DFT results

crystal	space group	system	functional	result
AlPO4	P21	-2.4% biaxial strain in the (001) plane	r²SCAN+D3(BJ)-ATM	strain energy 2.183 meV atom⁻¹; mean in-plane stress (negative in compression) -1.053 GPa
YSF	Pnma	-3% biaxial strain in the (001) plane	r2SCAN	strain energy 14.27 meV atom⁻¹; mean in-plane stress (negative in compression) -3.943 GPa
CdSe	P4$_2$/mnm	+3.6% shear strain between [110] and [001]	MACE-MPA-0 (machine-learned potential)	strain energy 1.403 meV atom⁻¹; stress in shear 0.394 GPa
V$_3$C$_2$N	Immm	+1.5% biaxial strain in the (001) plane	MACE-MPA-0 (machine-learned potential)	strain energy 7.186 meV atom⁻¹; mean in-plane stress (negative in compression) 8.388 GPa
CuBS$_2$	I$\bar{4}$2d	+1% biaxial strain in the (110) plane	PET-OMat-S (machine-learned potential)	strain energy 2.017 meV atom⁻¹; mean in-plane stress (negative in compression) 2.283 GPa
Sn$_3$GeS$_2$Se$_6$	P3m1	+1.2% uniaxial strain along [1-100]	r²SCAN+D3(BJ)-ATM	strain energy 1.156 meV atom⁻¹; uniaxial stress (tension positive) 1.234 GPa
PbMg$_2$SiSb$_4$	I$\bar{4}$	-1.6% biaxial strain in the (001) plane	r2SCAN	strain energy 2.800 meV atom⁻¹; mean in-plane stress (negative in compression) -0.858 GPa
In4Se5S	Cm	-2.4% uniaxial strain along [010]	LDA	strain energy 3.907 meV atom⁻¹; uniaxial stress (tension positive) -2.223 GPa